DFT results

[PBEsol ΔSCF on r²SCAN+rVV10 geometries] OH-terminated α-cristobalite SiO2(101) bearing 4.9 single Si–OH groups per square nanometer, Hf atom (in Cl3H2HfO2Y; bonded to O and 3 Cl) of the adsorbed product of the step Y-O-H* + HfCl4 → Y-O-HfCl3* + HCl (earlier: YCp3 binds at O-H and loses Cp as CpH, then H2O replaces the grafted group's Cp with OH, releasing CpH (twice)), coverage 0.61 per nm² (remark: its lab check passed, but had no case like this; one OH had gained or lost an atom beforehand, which the equation doesn't show; its calibration, in a metal, may not carry over; the product may have lower forms; less sure for a transition metal in a compound): Hf 4f7/2 binding energy (referenced to the vacuum level of the adsorbate-free surface, calibrated to one measured line) = 22.49 eV
[HSE06 on r²SCAN geometries] underdense amorphous InGaZnO4 of density 4.75 g/cm³, O atom (bonded to 1 In and 2 Ga; 3.75 Å from the defect) at interstitial H (charge +1; as a hydroxyl; nearest metals Zn at 2.5 Å, In at 2.6 Å, Zn at 2.6 Å, In at 2.8 Å and In at 3.0 Å) (remark: such values missed their lab check; a learned potential made the glass): nuclear quadrupole coupling constant C_Q of ¹⁷O = 4.58 MHz
[r²SCAN ΔSCF on r²SCAN+rVV10 geometries] amorphous HfO2 with 6.7 F atoms/nm², C atom (bonded to 2 C and N) of intact adsorbed aniline, coverage 0.84 per nm² (remark: not checked against measurements; one small patch, and a learned potential made the glass; the surface is metastable, as it has a lower form): C 1s binding energy shift vs. C bound to N and 2 C in gaseous aniline = 0.74 eV, initial-state part of the C 1s shift (relative to C bonded to N and 2 C in gaseous aniline) = 1.93 eV, final-state (screening) part of the C 1s shift (relative to C bonded to N and 2 C in gaseous aniline) = -1.19 eV